Calculated properties

With r2SCAN+rVV10, we obtain for MoOCl4 adsorbed on amorphous HfO2 with 6.7 F per nm² (1.19 nm² cell) (remark: one patch of a glass that a learned potential made; the slab has a lower form) a shortest distance from the molecule's Mo to the surface's F of 2.18 Å, a shortest distance from the molecule's Cl to the surface's Hf of 2.76 Å, an elongation of the molecule's most stretched Mo-Cl bond on adsorption of 5 % and a net Bader charge of the adsorbed molecule of 0.02 e.
With transition-state theory on rev-vdW-DF2//r2SCAN+rVV10, we obtain for the reaction [C5H14NSi]* + Ru(EtCp)2 → EtCp* + [C5H14NSi]Ru(EtCp)* (Ru(EtCp)2 = bis(ethylcyclopentadienyl)ruthenium) at a full inhibitor layer of (dimethylamino)trimethylsilane (bound by SiMe3(NMe2) → SiC5H14N* + ½ H2; 1.9 per nm²) on pristine Ru(0001) (1.57 nm² surface unit cell, gas-phase pressure of 10 Pa) (remark: not checked against measurements; from a constrained structure, not a true saddle; with estimated vibrations) a log10 of the rate constant of the reaction from the adsorbed state in s⁻¹ (250 °C) of -33.4.
With RPBE//r2SCAN+rVV10, we obtain for the reaction MoOF3* + H2 → MoHF3(OH)* on TiN(111) covered by a full O layer sitting where the next N layer would be, one-third H-terminated, with the O-MoOF<sub>3</sub>* formed by O-H* + MoOF<sub>4</sub> → O-MoOF<sub>3</sub>* + HF (supercell area of 0.93 nm²) (remark: not checked against measurements) an activation barrier (from the adsorbed state) of 1.89 eV, a transition-state energy (relative to the separated reactants) of 1.87 eV and a reaction energy (from the separated reactants to the adsorbed products, with the surface annealed) of 1.06 eV.
Calculations on the reaction MoO2Cl2 → MoO2Cl* + Cl* at a full inhibitor layer of aniline (bound by aniline → C6H6N* + ½ H2; 2.7 per nm²), less one molecule per cell, on bare W(110) (1.48 nm² cell) with r2SCAN+rVV10 (remark: not checked against measurements) yield a transition-state energy (relative to the separated reactants) of -5.30 eV, an activation barrier (from the adsorbed state) of 0.43 eV and a reaction energy (from the separated reactants to the adsorbed products) of -5.44 eV.